Computed values

## an isolated pair of neutral Zn and Pd atoms, lowest electronic state found, spin-unrestricted
scalar-relativistic r²SCAN results
expectation value of S² (1.3 Å apart): 0.00
expectation value of S² (1.4 Å apart): 0.00
expectation value of S² (1.5 Å apart): 0.00
expectation value of S² (1.6 Å apart): 0.00
expectation value of S² (1.8 Å apart): 0.00
expectation value of S² (2 Å apart): 0.00

## Mo–Ir pair (neutral atoms, isolated), for the lowest-energy unrestricted determinant found
scalar-relativistic r²SCAN results
expectation value of S² (1.4 Å apart): 3.76
expectation value of S² (1.5 Å apart): 3.76
expectation value of S² (1.6 Å apart): 3.77
expectation value of S² (1.8 Å apart): 3.78
expectation value of S² (2 Å apart): 3.81

## Rb–Sn pair (neutral atoms, isolated), for the lowest-energy unrestricted determinant found
scalar-relativistic r²SCAN results
expectation value of S² (0.7 Å apart): 3.76
expectation value of S² (0.8 Å apart): 0.77
expectation value of S² (0.9 Å apart): 0.76
expectation value of S² (1 Å apart): 0.76
expectation value of S² (1.1 Å apart): 0.76
expectation value of S² (1.2 Å apart): 0.76

## C–Ge pair (neutral atoms, isolated), for the lowest-energy unrestricted determinant found
scalar-relativistic r²SCAN results
expectation value of S² (1.5 Å apart): 2.02

## He–Sn pair (neutral atoms, isolated), for the lowest-energy unrestricted determinant found
scalar-relativistic r²SCAN results
expectation value of S² (0.1 Å apart): 2.01
expectation value of S² (0.125 Å apart): 2.01
expectation value of S² (0.15 Å apart): 2.01
expectation value of S² (0.2 Å apart): 2.01
expectation value of S² (0.25 Å apart): 2.01
expectation value of S² (0.3 Å apart): 2.01

## Li–Cr pair (neutral atoms, isolated), for the lowest-energy unrestricted determinant found
scalar-relativistic r²SCAN results
expectation value of S² (0.7 Å apart): 0.75
expectation value of S² (0.8 Å apart): 0.76
expectation value of S² (0.9 Å apart): 0.76
expectation value of S² (1 Å apart): 0.77
expectation value of S² (1.1 Å apart): 0.95
expectation value of S² (1.2 Å apart): 8.87

## an isolated pair of neutral Li and Hf atoms, lowest electronic state found, spin-unrestricted
scalar-relativistic r²SCAN results
expectation value of S² (1.5 Å apart): 0.86
expectation value of S² (1.6 Å apart): 0.86
expectation value of S² (1.8 Å apart): 3.86
expectation value of S² (2 Å apart): 3.86
expectation value of S² (2.2 Å apart): 3.85
expectation value of S² (2.4 Å apart): 3.83

## Ba–Lu pair (neutral atoms, isolated), for the lowest-energy unrestricted determinant found
scalar-relativistic r²SCAN results
expectation value of S² (0.4 Å apart): 0.76
expectation value of S² (0.45 Å apart): 0.76
expectation value of S² (0.5 Å apart): 1.75
expectation value of S² (0.6 Å apart): 1.75
expectation value of S² (0.7 Å apart): 0.75
expectation value of S² (0.8 Å apart): 0.77

## an isolated pair of neutral W and Ir atoms, lowest electronic state found, spin-unrestricted
scalar-relativistic r²SCAN results
expectation value of S² (1 Å apart): 3.76
expectation value of S² (1.1 Å apart): 3.80
expectation value of S² (1.2 Å apart): 3.76
expectation value of S² (1.3 Å apart): 3.76
expectation value of S² (1.4 Å apart): 3.76
expectation value of S² (1.5 Å apart): 3.76

## an isolated pair of neutral Zn and Hf atoms, lowest electronic state found, spin-unrestricted
scalar-relativistic r²SCAN results
expectation value of S² (2.4 Å apart): 2.24
expectation value of S² (2.6 Å apart): 2.20

## Mn–In pair (neutral atoms, isolated), for the lowest-energy unrestricted determinant found
scalar-relativistic r²SCAN results
expectation value of S² (1.3 Å apart): 2.79
expectation value of S² (1.4 Å apart): 6.64
expectation value of S² (1.5 Å apart): 6.55
expectation value of S² (1.6 Å apart): 6.54
expectation value of S² (1.8 Å apart): 6.65
expectation value of S² (2 Å apart): 6.84

## an isolated pair of neutral Zn and Re atoms, lowest electronic state found, spin-unrestricted
scalar-relativistic r²SCAN results
expectation value of S² (2.4 Å apart): 8.86
expectation value of S² (2.6 Å apart): 8.80

## F–Kr pair (neutral atoms, isolated), for the lowest-energy unrestricted determinant found
scalar-relativistic r²SCAN results
expectation value of S² (0.45 Å apart): 0.75
expectation value of S² (0.5 Å apart): 0.75
expectation value of S² (0.6 Å apart): 0.75
expectation value of S² (0.7 Å apart): 0.75
expectation value of S² (0.8 Å apart): 0.75
expectation value of S² (0.9 Å apart): 0.75

## an isolated pair of neutral K and Zn atoms, lowest electronic state found, spin-unrestricted
scalar-relativistic r²SCAN results
expectation value of S² (1.1 Å apart): 0.76
expectation value of S² (1.2 Å apart): 0.76
expectation value of S² (1.3 Å apart): 0.76
expectation value of S² (1.4 Å apart): 0.76
expectation value of S² (1.5 Å apart): 0.76
expectation value of S² (1.6 Å apart): 0.76

## Ca–Tl pair (neutral atoms, isolated), for the lowest-energy unrestricted determinant found
scalar-relativistic r²SCAN results
expectation value of S² (2.2 Å apart): 3.76
expectation value of S² (2.4 Å apart): 3.76
expectation value of S² (2.6 Å apart): 3.76
expectation value of S² (2.8 Å apart): 1.10

## F–Ni pair (neutral atoms, isolated), for the lowest-energy unrestricted determinant found
scalar-relativistic r²SCAN results
expectation value of S² (0.9 Å apart): 0.75
expectation value of S² (1 Å apart): 0.76
expectation value of S² (1.1 Å apart): 0.76
expectation value of S² (1.2 Å apart): 0.76
expectation value of S² (1.3 Å apart): 0.79
expectation value of S² (1.4 Å apart): 0.84

## Ru–Te pair (neutral atoms, isolated), for the lowest-energy unrestricted determinant found
scalar-relativistic r²SCAN results
expectation value of S² (1.4 Å apart): 0.00
expectation value of S² (1.5 Å apart): 0.00
expectation value of S² (1.6 Å apart): 0.00
expectation value of S² (1.8 Å apart): 2.02
expectation value of S² (2 Å apart): 6.01
expectation value of S² (2.2 Å apart): 6.02

## K–Ag pair (neutral atoms, isolated), for the lowest-energy unrestricted determinant found
scalar-relativistic r²SCAN results
expectation value of S² (0.25 Å apart): 0.00
expectation value of S² (0.3 Å apart): 0.00
expectation value of S² (0.35 Å apart): 2.01
expectation value of S² (0.4 Å apart): 1.01
expectation value of S² (0.45 Å apart): 1.00
expectation value of S² (0.5 Å apart): 2.01

## N–Mn pair (neutral atoms, isolated), for the lowest-energy unrestricted determinant found
scalar-relativistic r²SCAN results
expectation value of S² (0.4 Å apart): 0.00
expectation value of S² (0.45 Å apart): 0.00
expectation value of S² (0.5 Å apart): 2.00
expectation value of S² (0.6 Å apart): 2.00
expectation value of S² (0.7 Å apart): 2.00
expectation value of S² (0.8 Å apart): 2.00

## B–Ba pair (neutral atoms, isolated), for the lowest-energy unrestricted determinant found
scalar-relativistic r²SCAN results
expectation value of S² (0.15 Å apart): 0.75
expectation value of S² (0.2 Å apart): 0.75
expectation value of S² (0.25 Å apart): 0.75
expectation value of S² (0.3 Å apart): 0.75
expectation value of S² (0.35 Å apart): 0.75
expectation value of S² (0.4 Å apart): 0.75

## an isolated pair of neutral Li and Mo atoms, lowest electronic state found, spin-unrestricted
scalar-relativistic r²SCAN results
expectation value of S² (0.8 Å apart): 0.76
expectation value of S² (0.9 Å apart): 0.76
expectation value of S² (1 Å apart): 0.76
expectation value of S² (1.1 Å apart): 3.76
expectation value of S² (1.2 Å apart): 3.76
expectation value of S² (1.3 Å apart): 3.75

## an isolated pair of neutral H and Co atoms, lowest electronic state found, spin-unrestricted
scalar-relativistic r²SCAN results
expectation value of S² (0.6 Å apart): 2.01
expectation value of S² (0.7 Å apart): 2.01
expectation value of S² (0.8 Å apart): 2.01
expectation value of S² (0.9 Å apart): 2.01
expectation value of S² (1 Å apart): 2.01
expectation value of S² (1.1 Å apart): 2.01

## Na–Ca pair (neutral atoms, isolated), for the lowest-energy unrestricted determinant found
scalar-relativistic r²SCAN results
expectation value of S² (0.9 Å apart): 0.79
expectation value of S² (1 Å apart): 0.80
expectation value of S² (1.1 Å apart): 0.80
expectation value of S² (1.2 Å apart): 0.80
expectation value of S² (1.3 Å apart): 0.81
expectation value of S² (1.4 Å apart): 0.89

## an isolated pair of neutral Rh and Xe atoms, lowest electronic state found, spin-unrestricted
scalar-relativistic r²SCAN results
expectation value of S² (1.4 Å apart): 0.75
expectation value of S² (1.5 Å apart): 0.75
expectation value of S² (1.6 Å apart): 0.75
expectation value of S² (1.8 Å apart): 0.75
expectation value of S² (2 Å apart): 0.75
expectation value of S² (2.2 Å apart): 0.75

## P–Hg pair (neutral atoms, isolated), for the lowest-energy unrestricted determinant found
scalar-relativistic r²SCAN results
expectation value of S² (1.2 Å apart): 0.76
expectation value of S² (1.3 Å apart): 0.76
expectation value of S² (1.4 Å apart): 0.76
expectation value of S² (1.5 Å apart): 0.76
expectation value of S² (1.6 Å apart): 0.76
expectation value of S² (1.8 Å apart): 0.76

## Pt–Bi pair (neutral atoms, isolated), for the lowest-energy unrestricted determinant found
scalar-relativistic r²SCAN results
expectation value of S² (0.45 Å apart): 0.75
expectation value of S² (0.5 Å apart): 0.75
expectation value of S² (0.6 Å apart): 3.76
expectation value of S² (0.7 Å apart): 0.76
expectation value of S² (0.8 Å apart): 0.76
expectation value of S² (0.9 Å apart): 0.75

## Rb–Xe pair (neutral atoms, isolated), for the lowest-energy unrestricted determinant found
scalar-relativistic r²SCAN results
expectation value of S² (0.7 Å apart): 0.75
expectation value of S² (0.8 Å apart): 0.75
expectation value of S² (0.9 Å apart): 0.75
expectation value of S² (1 Å apart): 0.75
expectation value of S² (1.1 Å apart): 3.76
expectation value of S² (1.2 Å apart): 3.76

## F–Al pair (neutral atoms, isolated), for the lowest-energy unrestricted determinant found
scalar-relativistic r²SCAN results
expectation value of S² (0.35 Å apart): 2.02
expectation value of S² (0.4 Å apart): 2.02
expectation value of S² (0.45 Å apart): 2.02
expectation value of S² (0.5 Å apart): 2.02
expectation value of S² (0.6 Å apart): 2.01
expectation value of S² (0.7 Å apart): 2.02

## an isolated pair of neutral Cl and Tc atoms, lowest electronic state found, spin-unrestricted
scalar-relativistic r²SCAN results
expectation value of S² (2 Å apart): 6.02

## F–Nb pair (neutral atoms, isolated), for the lowest-energy unrestricted determinant found
scalar-relativistic r²SCAN results
expectation value of S² (1.1 Å apart): 1.01
expectation value of S² (1.2 Å apart): 1.01
expectation value of S² (1.3 Å apart): 2.06
expectation value of S² (1.4 Å apart): 2.10
expectation value of S² (1.5 Å apart): 6.00
expectation value of S² (1.6 Å apart): 6.01

## Mg–Ca pair (neutral atoms, isolated), for the lowest-energy unrestricted determinant found
scalar-relativistic r²SCAN results
expectation value of S² (1.5 Å apart): 2.04
expectation value of S² (1.6 Å apart): 2.05
expectation value of S² (1.8 Å apart): 2.06
expectation value of S² (2 Å apart): 2.08
expectation value of S² (2.2 Å apart): 1.07
expectation value of S² (2.4 Å apart): 2.03

## an isolated pair of neutral Ar and Ru atoms, lowest electronic state found, spin-unrestricted
scalar-relativistic r²SCAN results
expectation value of S² (1.2 Å apart): 2.01
expectation value of S² (1.3 Å apart): 2.01
expectation value of S² (1.4 Å apart): 2.01
expectation value of S² (1.5 Å apart): 2.01
expectation value of S² (1.6 Å apart): 2.01
expectation value of S² (1.8 Å apart): 2.01